Relaxed structures from a DFT study of Ti on Si's site next to a vacancy of Si in SiC (P63mc)

They can include metastable forms and reference structures, such as a clean host or a free molecule. Learned potentials proposed many of the starting structures, and made any amorphous part.

A periodic cell (C200Si198Ti, charge -3, net moment 1 μB), relaxed in r2SCAN:
399
Lattice="15.3893 0 0 -7.6947 13.3275 0 0 0 20.1545" pbc="T T T"
Si 0.003 -0.001 0.009
Si 3.077 -0.001 0.009
Si 6.154 0 0.003
Si 9.233 0.001 0.001
Si 12.312 0.001 0.001
Si -1.538 2.664 0.004
Si 1.54 2.661 0.008
Si 4.615 2.662 0.006
Si 7.694 2.665 0.002
Si 10.773 2.665 0.002
Si -3.078 5.33 0.002
Si -0.001 5.329 0.001
Si 3.079 5.329 0.001
Si 6.156 5.33 0.002
Si 9.234 5.331 0.002
Si -4.617 7.997 0.003
Si -1.54 7.996 0.001
Si 1.539 7.995 0.001
Si 4.618 7.996 0.002
Si 7.695 7.997 0.002
Si -6.155 10.665 0.008
Si -3.079 10.663 0.003
Si -0.001 10.662 0
Si 3.079 10.662 0.001
Si 6.157 10.661 0.001
C 6.157 -0.001 1.886
C 9.235 -0.001 1.886
C 12.31 0.001 1.882
C -1.539 2.664 1.888
C 1.541 2.661 1.892
C 4.615 2.662 1.892
C 7.695 2.665 1.888
C 10.773 2.665 1.889
C -3.078 5.33 1.889
C -0.001 5.329 1.884
C 3.079 5.33 1.883
C 6.157 5.33 1.888
C 9.234 5.33 1.889
C -4.616 7.996 1.888
C -1.538 7.994 1.886
C 1.54 7.995 1.887
C 4.617 7.995 1.887
C 7.695 7.996 1.887
C -6.155 10.665 1.893
C -3.077 10.66 1.886
C 0.002 10.66 1.884
C 3.079 10.661 1.886
C 6.156 10.658 1.88
C -7.693 13.324 1.891
C -4.615 13.325 1.892
Si 0 1.771 2.535
Si 3.077 1.765 2.546
Si 6.155 1.774 2.526
Si 9.234 1.775 2.524
Si 12.314 1.774 2.526
Si -1.537 4.439 2.525
Si 1.54 4.44 2.521
Si 4.616 4.439 2.523
Si 7.695 4.441 2.523
Si 10.773 4.441 2.524
Si -3.078 7.108 2.524
Si 0.001 7.104 2.522
Si 3.079 7.105 2.523
Si 6.156 7.108 2.522
Si 9.234 7.109 2.524
Si -4.617 9.776 2.527
Si -1.538 9.773 2.521
Si 1.54 9.772 2.521
Si 4.62 9.774 2.523
Si 7.695 9.777 2.525
Si -3.079 12.439 2.538
Si 0.001 12.438 2.521
Si 3.081 12.439 2.522
Si 6.154 12.436 2.525
Si -6.151 12.445 2.553
C -0.003 1.775 4.413
C 3.08 1.767 4.433
C 6.158 1.776 4.414
C 9.235 1.776 4.415
C 12.312 1.775 4.416
C -1.539 4.441 4.416
C 1.54 4.445 4.4
C 4.618 4.444 4.411
C 7.696 4.442 4.415
C 10.773 4.442 4.416
C -3.077 7.107 4.416
C 0.002 7.104 4.412
C 3.079 7.105 4.414
C 6.157 7.107 4.413
C 9.234 7.108 4.415
C -4.615 9.773 4.414
C -1.532 9.768 4.408
C 1.542 9.77 4.412
C 4.617 9.77 4.412
C 7.693 9.773 4.41
C -6.15 12.445 4.437
C -3.074 12.437 4.413
C 0.008 12.435 4.407
C 3.079 12.437 4.411
C 6.149 12.434 4.392
Si 4.61 2.663 5.046
Si 7.693 2.661 5.044
Si 10.777 2.661 5.044
Si -3.074 5.329 5.044
Si 0.005 5.323 5.045
Si 3.075 5.323 5.044
Si 6.154 5.33 5.041
Si 9.234 5.332 5.042
Si -4.616 8.003 5.044
Si -1.535 7.995 5.04
Si 1.541 7.992 5.04
Si 4.617 7.996 5.041
Si 7.694 8.003 5.041
Si -6.159 10.674 5.048
Si -3.072 10.665 5.043
Si 0.003 10.66 5.038
Si 3.082 10.661 5.039
Si 6.158 10.672 5.047
Si -1.537 13.319 5.044
Si 1.543 13.323 5.041
Si 4.627 13.32 5.048
Si 0.002 0.003 5.104
Si 1.536 2.646 5.053
Si -1.53 2.658 5.051
Si 3.073 0 5.165
C 6.211 0 6.917
C 9.244 -0.001 6.926
C 12.288 0.006 6.93
C 4.631 2.673 6.917
C 7.701 2.668 6.93
C 10.77 2.667 6.929
C 13.841 2.666 6.932
C 1.532 2.848 6.868
C -0.008 5.336 6.93
C 3.087 5.333 6.931
C 6.16 5.334 6.926
C 9.234 5.332 6.929
C 12.309 5.331 6.93
C -1.532 7.985 6.925
C 1.542 7.991 6.927
C 4.617 7.993 6.927
C 7.694 7.995 6.925
C 10.772 7.994 6.93
C -3.053 10.623 6.917
C 6.154 10.648 6.931
C 0.008 10.657 6.925
C 3.08 10.659 6.926
C 9.23 10.659 6.916
C 7.577 13.284 6.888
C -4.472 13.259 6.977
Si 4.643 0.88 7.534
Si 13.886 0.866 7.548
Si -4.605 11.547 7.533
Si -1.541 11.553 7.546
Si 7.709 11.615 7.544
Si 7.712 0.884 7.557
Si 10.776 0.883 7.556
Si -0.004 3.534 7.57
Si 3.08 3.524 7.567
Si 12.316 3.547 7.558
Si 6.155 3.554 7.559
Si 9.236 3.554 7.558
Si -1.536 6.216 7.558
Si 1.54 6.208 7.556
Si 4.618 6.218 7.558
Si 7.694 6.224 7.557
Si 10.773 6.222 7.558
Si -3.068 8.877 7.557
Si 0.002 8.881 7.554
Si 3.08 8.884 7.554
Si 6.156 8.891 7.555
Si 9.23 8.9 7.556
Si 1.543 11.55 7.554
Si 4.627 11.557 7.55
C 4.773 0.997 9.396
C -4.633 11.371 9.396
C -1.544 11.555 9.447
C 7.727 0.89 9.455
C 10.771 0.89 9.455
C 13.816 0.888 9.454
C -0.017 3.582 9.461
C 3.083 3.562 9.46
C 6.176 3.589 9.455
C 9.238 3.558 9.455
C 12.309 3.556 9.456
C -1.54 6.221 9.456
C 1.538 6.223 9.455
C 4.618 6.225 9.456
C 7.696 6.221 9.454
C 10.773 6.217 9.454
C -3.063 8.86 9.454
C 0.001 8.885 9.453
C 3.077 8.886 9.453
C 6.152 8.883 9.455
C 9.214 8.855 9.453
C 7.689 11.55 9.453
C 1.539 11.55 9.453
C 4.612 11.55 9.453
C 1.416 0.969 9.603
Ti 3.02 0.041 9.769
Si -0.009 0.019 10.062
Si 6.167 0.018 10.064
Si 9.243 0.003 10.074
Si 12.31 0.004 10.071
Si -1.535 2.657 10.067
Si 1.522 2.668 10.077
Si 4.637 2.687 10.066
Si 7.697 2.669 10.07
Si 10.775 2.665 10.072
Si -3.077 5.329 10.072
Si -0.005 5.333 10.075
Si 3.078 5.328 10.073
Si 6.161 5.342 10.075
Si 9.234 5.333 10.072
Si -1.537 7.99 10.074
Si 1.538 7.997 10.072
Si 4.617 7.999 10.073
Si 7.688 7.991 10.073
Si 10.77 7.997 10.068
Si -3.09 10.649 10.062
Si 9.219 10.643 10.059
Si -0.008 10.668 10.068
Si 3.079 10.665 10.071
Si 6.162 10.67 10.066
C 3.083 0 11.977
C 6.16 0.003 11.962
C 9.234 -0.001 11.969
C -1.541 2.667 11.967
C 1.535 2.697 11.989
C 4.619 2.674 11.965
C 7.695 2.668 11.966
C 10.772 2.666 11.967
C -3.078 5.333 11.967
C -0.001 5.34 11.972
C 3.077 5.338 11.97
C 6.155 5.337 11.97
C 9.233 5.333 11.967
C -4.619 7.997 11.965
C -1.538 7.998 11.969
C 1.537 8 11.967
C 4.614 7.999 11.968
C 7.69 7.997 11.969
C -3.078 10.66 11.961
C -0.002 10.664 11.964
C 3.075 10.663 11.967
C 6.15 10.662 11.967
C 9.228 10.659 11.962
C 4.61 13.325 11.971
C 7.669 13.32 11.983
Si 0.007 1.773 12.584
Si 3.068 1.761 12.564
Si 6.149 1.777 12.586
Si 9.232 1.777 12.591
Si 12.315 1.775 12.591
Si -1.537 4.441 12.592
Si 1.538 4.447 12.604
Si 4.613 4.441 12.593
Si 7.692 4.444 12.592
Si 10.773 4.443 12.591
Si -3.08 7.111 12.591
Si -0.002 7.11 12.596
Si 3.077 7.11 12.594
Si 6.154 7.111 12.595
Si 9.232 7.112 12.591
Si -4.621 9.783 12.584
Si -1.546 9.779 12.589
Si 1.536 9.777 12.591
Si 4.617 9.777 12.592
Si 7.695 9.781 12.59
Si -0.007 12.443 12.59
Si 3.077 12.441 12.595
Si 6.155 12.441 12.6
Si -6.146 12.459 12.561
Si -3.1 12.453 12.567
C -0.001 1.779 14.494
C 3.077 1.784 14.489
C 6.154 1.778 14.491
C 9.232 1.778 14.492
C 12.31 1.777 14.494
C -1.539 4.444 14.494
C 4.615 4.447 14.495
C 7.694 4.444 14.492
C 10.772 4.444 14.492
C 1.538 4.454 14.505
C -3.079 7.11 14.492
C -0.001 7.112 14.496
C 3.077 7.112 14.494
C 6.154 7.11 14.495
C 9.232 7.11 14.492
C -4.618 9.776 14.489
C -1.54 9.774 14.491
C 1.537 9.775 14.492
C 4.614 9.774 14.494
C 7.691 9.774 14.493
C -6.161 12.438 14.487
C -3.072 12.437 14.489
C 0 12.44 14.492
C 3.075 12.439 14.495
C 6.147 12.436 14.502
Si 3.076 0.002 15.095
Si 9.231 0 15.112
Si 12.31 -0.001 15.115
Si -1.536 2.664 15.111
Si 1.541 2.667 15.107
Si 4.61 2.665 15.108
Si 7.691 2.665 15.111
Si 10.772 2.665 15.112
Si -3.078 5.332 15.112
Si 0 5.334 15.117
Si 3.076 5.334 15.117
Si 6.153 5.332 15.113
Si 9.232 5.333 15.112
Si -4.618 8.002 15.11
Si -1.541 8 15.112
Si 1.538 7.999 15.113
Si 4.615 7.999 15.114
Si 7.694 8 15.112
Si -6.158 10.67 15.106
Si -3.079 10.669 15.108
Si -0.003 10.664 15.111
Si 3.076 10.663 15.113
Si 6.154 10.664 15.115
Si -7.694 13.326 15.106
Si -1.544 13.326 15.108
C -0.001 0 17.004
C 3.077 0.001 16.999
C 6.155 0.001 17.004
C 9.232 0.001 17.004
C 12.309 0.002 17.007
C -1.54 2.666 17.005
C 1.538 2.666 17.005
C 4.617 2.666 17.004
C 7.694 2.667 17.004
C 10.771 2.667 17.004
C -3.079 5.332 17.004
C -0.002 5.332 17.008
C 3.079 5.332 17.008
C 6.156 5.331 17.005
C 9.233 5.332 17.004
C -4.618 7.997 17.004
C -1.541 7.997 17.004
C 1.538 7.997 17.005
C 4.616 7.997 17.005
C 7.695 7.997 17.005
C -6.156 10.662 17.003
C -3.079 10.662 17.003
C -0.001 10.663 17.004
C 3.077 10.662 17.005
C 6.155 10.661 17.007
Si 1.54 0.888 17.633
Si 4.613 0.888 17.633
Si 7.692 0.889 17.634
Si 10.771 0.889 17.635
Si 13.852 0.888 17.636
Si 0.001 3.552 17.636
Si 3.077 3.552 17.635
Si 6.153 3.553 17.635
Si 9.233 3.554 17.634
Si 12.312 3.554 17.635
Si -1.54 6.22 17.635
Si 1.538 6.219 17.636
Si 4.617 6.22 17.636
Si 7.694 6.22 17.635
Si 10.772 6.221 17.634
Si -3.079 8.887 17.634
Si -0.001 8.886 17.634
Si 3.077 8.885 17.635
Si 6.156 8.885 17.635
Si 9.233 8.888 17.635
Si -4.618 11.554 17.633
Si -1.542 11.552 17.633
Si 1.538 11.551 17.634
Si 4.617 11.551 17.635
Si 7.696 11.552 17.635
C 1.54 0.887 19.53
C 4.616 0.888 19.53
C 7.695 0.889 19.529
C 10.771 0.89 19.528
C 13.851 0.888 19.531
C 0.001 3.553 19.532
C 3.078 3.553 19.531
C 6.155 3.553 19.532
C 9.233 3.554 19.53
C 12.311 3.554 19.53
C -1.54 6.219 19.53
C 1.539 6.219 19.53
C 4.618 6.219 19.53
C 7.695 6.219 19.53
C 10.772 6.22 19.53
C -3.078 8.885 19.53
C 0 8.884 19.529
C 3.078 8.884 19.53
C 6.156 8.883 19.529
C 9.234 8.886 19.532
C -4.617 11.551 19.53
C -1.539 11.55 19.529
C 1.539 11.551 19.529
C 4.616 11.55 19.529
C 7.695 11.55 19.53
